Within r2SCAN, a substitutional Ca impurity at the Al site complexed with a substitutional Zn impurity at the Al site in α-Al₂O₃ (#167) is found to have a binding energy (positive if they attract) (Ca_Al(0) + Zn_Al(0) → Ca_Al–Zn_Al(0)) of 0.38 eV, a binding energy (positive if they attract) (Ca_Al(-1) + Zn_Al(0) → Ca_Al–Zn_Al(-1)) of 0.22 eV and a binding energy (positive if they attract) (Ca_Al(-1) + Zn_Al(-1) → Ca_Al–Zn_Al(-2)) of -0.45 eV.
Within HSE06, Si on Hf's site next to Sr on Hf's site in HfZrO4 (Pc) (an ordered alloy) (remark: the host may rearrange around Si_Hf–Sr_Hf(0)) is found to have a binding energy (positive if they attract) (between neutral defects) of 1.69 eV.
Within HSE06, a substitutional Mg impurity at the Ti site complexed with a substitutional Y impurity at the Ti site in anatase TiO₂ (remark: the host may rearrange around Mg_Ti–Y_Ti(+1); a lower state of Mg_Ti–Y_Ti(+1) may be missing; the host may rearrange around Mg_Ti(+2); the host may rearrange around Y_Ti(+1)) is found to have a binding energy (positive if they attract) (Fermi level at the host's own trapped hole's level) of 0.58 eV.
Within HSE06, Si on La's site next to Si on La's site in hexagonal La2O3 (P-3m1) (remark: the host may rearrange around Si_La–Si_La(-2)) is found to have a binding energy (positive if they attract) (Si_La(-1) + Si_La(-1) → Si_La–Si_La(-2)) of 0.88 eV.